DFT results

According to DFT-PBEsol, 4H-ZnSe (biaxially strained by +2.4% in the (0001) plane) has a softest optical mode frequency at q = 0 (negative if unstable) of 39.73 cm^-1.

According to GFN1-xTB (tight binding), 4H-SiC (No. 186) (-0.8% uniaxial strain parallel to [0001]) has a softest optical mode frequency at q = 0 (negative if unstable) of 167.9 cm^-1.

At the DFT-PBE level, ordered TiTa0.5Nb0.5Ru2 (No. 47) shows a softest optical mode frequency at q = 0 (negative if unstable) of 105.4 cm^-1.

At the DFT-PBE level, CuPt-type In0.5Ga0.5P (biaxially strained by -2.4% in the (10-10) plane) shows a softest optical mode frequency at q = 0 (negative if unstable) of 57.91 cm^-1.

According to DFT-PBE, WC-type NbN (No. 187) (at 10 gigapascals) has a softest optical mode frequency at q = 0 (negative if unstable) of 531.7 cm^-1.

At the PET-OMat-S+D3(BJ) (machine-learned potential) level, Sc4InN5 (Immm) shows a softest optical mode frequency at q = 0 (negative if unstable) of 124.5 cm^-1.

At the GFN1-xTB (tight binding) level, AgCuCl2 (P3m1) shows a softest optical mode frequency at q = 0 (negative if unstable) of 40.93 cm^-1.

At the DFT (LDA) level, ordered Sn0.5Si0.5O2 (No. 65) (biaxially strained by -0.8% in the (100) plane) shows a softest optical mode frequency at q = 0 (negative if unstable) of 129.9 cm^-1 and a direction-averaged optical dielectric constant of 3.992.

At the DFT (r2SCAN) level, AlH3 (No. 167) (biaxially strained by -2.4% in the (0001) plane) shows a softest optical mode frequency at q = 0 (negative if unstable) of 325.7 cm^-1.

According to PET-OMat-S (machine-learned potential), Mg2TiGeO6 (No. 146) has a softest optical mode frequency at q = 0 (negative if unstable) of 185.8 cm^-1.

According to DFT-PBEsol, MgZn2Se3 (No. 156) has a softest optical mode frequency at q = 0 (negative if unstable) of 43.14 cm^-1, a direction-averaged optical dielectric constant of 6.465 and a mean long-wavelength refractive index of 2.543.

According to MACE-MPA-0 (machine-learned potential), Sc2InAlO6 (P-6m2) has a softest optical mode frequency at q = 0 (negative if unstable) of -122.5 cm^-1.